According to optB88-vdW//rev-vdW-DF2, the reaction Al(CH3CH(CH2)CH3)3(g) + 1/3 [CuCl]3(g) → Cu(s) + Al(CH3CH(CH2)CH3)2Cl(g) + CH3C(CH2)CH3(g) + 1/2 H2(g) (remark: this method missed its lab check, putting depositions too far uphill) has an electronic reaction energy ΔE_r of -0.71 eV, a free energy change of the reaction at 200 °C, 1 bar of each gas of -1.68 eV, a free energy change of the reaction at 300 °C, 1 bar of each gas of -1.85 eV and a free energy change of the reaction at 400 °C, 1 bar of each gas of -2.03 eV.

According to hybrid DFT (HSE06), interstitial O atom in the vicinity of the a-HfO2/a-Al2O3 interface (1.7 Å deep in the a-Al2O3 layer measured from interface 1, with bonds to 2 Al and 1 Hf when charged +2, and to 3 Al when charged -2) (remark: one site in one model; its depth differs with its charge; this method missed its lab check) has an isotropic 17O hyperfine parameter at the most spin-polarized atom in charge state -1 of -58.8 MHz.

At the hybrid DFT (HSE06) level, interstitial Al in rhombohedral Sb2Te3 (space group R-3m) (remark: an unsure finite-size correction; a lower state may be missing; spin-orbit coupling matters here, and is left out; a charge may not be stable; this method missed its lab check) shows a transition level (+3/+1) above E_v of 0.14 eV.

At the TASK level, silicon substituted for carbon near the interface of Al2O3 with the (0001) face of 4H-SiC (interface 2: Al2O3 on the (000-1) C-polar face of 4H-SiC, site 5.8 Å into the 4H-SiC, 4 Si neighbours) (remark: one site in one model; one charge is only metastable; the same calculation in HSE06 missed its lab check) shows a thermodynamic transition level ε(+2/+1) relative to the 4H-SiC valence band maximum of -0.41 eV.

At the ωB97M-V/SMD//B3LYP-D4 level, the breaking of the Si-Ge bond in a cluster model of SiGe, SiF3-Ge(SiH3)3, on reaction with OH⁻ in the aqueous phase (3 additional explicit H₂O, etchant at 1 mol L⁻¹, associative reaction path) (remark: this method missed its lab check; in ωB97M-V/SMD it lies below a neighboring minimum, so is no barrier from that side) shows a fourth transition-state free energy with respect to infinitely separated reactants (hydrogen transfer, 25 °C) of -64.5 kJ mol⁻¹ and a G(TS5) − G(separated reactants) for H transfer at 25 °C of -62.3 kJ mol⁻¹.

According to rev-vdW-DF2//r2SCAN+rVV10, the HCOOH adsorption complex on an isolated two-dimensional WS2 single layer (molecularly adsorbed at 0.72 per nm²) (remark: not checked against measurements) has a binding energy to the surface (negative if bound) of -0.22 eV.

At the rev-vdW-DF2//r2SCAN+rVV10 level, the reaction O-ZnEt* + H2O → O-Zn(OH)* + C2H6 (co-reactant's ligand exchange; following O-H* + ZnEt2 → O-ZnEt* + C2H6; the grafted Zn is bonded to one O and one OH of the surface) on hydroxylated rutile SnO2(110) with 4.7 terminal OH and 4.7 μ-OH per nm² (1.29 nm² surface cell) (remark: r2SCAN+rVV10 missed its lab check on barriers; a lower path may exist; sensitive to the slab's thickness) shows an E_a (relative to the adsorbed state) of 1.13 eV and an apparent activation energy (TS relative to the separated reactants) of 0.40 eV.

At the ωB97M-V//ωB97X-D3(BJ) level, the reactant complex of the gas-phase abstraction Ru(CH2CHCHCH2)(PhEt) + F → Ru(cyclo[C(CHCH3)CHCHCHCHCH])(CH2CHCHCH2) + HF (doublet; PhEt: ethylbenzene) (remark: not checked against measurements) shows a ΔH(298 K) relative to separated reactants of -243.4 kJ mol⁻¹.